Computed values

compound	space group	system	functional	remark	result
InGa$_4$NAs$_4$	R3m	cadmium substitutional on gallium (site 1 of 4), substituted fraction x = 1/16	r2SCANh	doubtful	net μ$_{spin}$ per cell 0.250 μ_B; maximum spin magnetic moment on a single atom 0.020 μ_B
ordered ZnS$_{0.25}$Se$_{0.75}$	P$\bar{4}$m2	arsenic substitutional on selenium (site 2 of 2), substituted fraction x = 1/12	RS-DDH	doubtful	net μ$_{spin}$ per cell 1 μ_B
SiO2	C2/m	Al substituting for Si (site 2 of 3), 1 in 12	GGA-PBEsol	-	net μ$_{spin}$ per cell 1 μ_B; maximum spin magnetic moment on a single atom 0.134 μ_B
Mg$_3$ZnSn$_2$O$_8$	Imm2	neutral tin-site vacancy, calculated in a cell of 28 atoms	LC-ωPBE	-	net μ$_{spin}$ per cell 4 μ_B; maximum spin magnetic moment on a single atom 0.718 μ_B